Calculated properties

When Ag14Sb12O37 in P1 is calculated with PET-MAD corrected by r2SCAN, by classical dynamics, the activation energy of silver self-diffusion in the defect-free crystal from molecular dynamics with a DFT-corrected interatomic potential is 0.12 eV, the log Ag tracer diffusivity (or upper bound) in the defect-free crystal at 600 K is -5.25 log₁₀ of cm²/s and the log₁₀ Ag-ion conductivity (or upper bound) of the defect-free crystal at 600 K from MD with a DFT-corrected potential is -0.27 S/cm.